CrB-type NiB (001), t_film = 8.9 Å
functional: DFT (PBEsol)
D(E) averaged from about 0.2 eV below to about 0.2 eV above EF: 0.320 states/eV per atom

CoSO (space group P3m1)
functional: PBE+U
D(E) averaged from about 0.2 eV below to about 0.2 eV above EF: 0.171 states/eV per atom
⟨vF⟩: 3.438 10⁵ m/s
spin polarization near the Fermi level: 57.98 %
maximum local spin moment: 1.367 μB

LaYC2I2 (space group Cm), atomically thin sheet, 2 ML
functional: PBE+D3(BJ)
D(E) averaged from about 0.2 eV below to about 0.2 eV above EF: 0.296 states/eV per atom

L12 TiZn3 (space group Pm-3m), (111) surface, 4.5 Å film
functional: RPBE
remark: doubtful
D(E) averaged from about 0.2 eV below to about 0.2 eV above EF: 0.703 states/eV per atom

TiNbC2 (11-20) (space group R-3m), t_film = 4.6 Å
functional: rSCAN
D(E) averaged from about 0.2 eV below to about 0.2 eV above EF: 0.471 states/eV per atom

Ta2WSi6 (001) (space group C222), t_film = 13.1 Å
functional: DFT (PBEsol)
D(E) averaged from about 0.2 eV below to about 0.2 eV above EF: 0.599 states/eV per atom

ordered In0.6Ga0.4 (100) (space group I4/mmm), t_film = 3.4 Å
functional: DFT (PBE)
remark: doubtful
D(E) averaged from about 0.2 eV below to about 0.2 eV above EF: 0.742 states/eV per atom

HfTaS2Te2 (space group P2/m), sheet, 3 layers
functional: r2SCAN+D3(BJ)
D(E) averaged from about 0.2 eV below to about 0.2 eV above EF: 0.474 states/eV per atom

PdCoO2 delafossite (11-20), t_film = 8.4 Å
functional: DFT (PBEsol)
D(E) averaged from about 0.2 eV below to about 0.2 eV above EF: 0.535 states/eV per atom
spin polarization near the Fermi level: -27.96 %
maximum local spin moment: 1.363 μB

ordered Zn0.5Cd0.5O (110) (space group P4/mmm), t_film = 11.5 Å
functional: DFT (PBE)
D(E) averaged from about 0.2 eV below to about 0.2 eV above EF: 0.046 states/eV per atom

HfTa3 (010) (space group Cmmm), t_film = 4.7 Å
functional: DFT (PBE)
D(E) averaged from about 0.2 eV below to about 0.2 eV above EF: 1.764 states/eV per atom

Mo2As2O (space group R-3m)
functional: r2SCAN meta-GGA
D(E) averaged from about 0.2 eV below to about 0.2 eV above EF: 0.634 states/eV per atom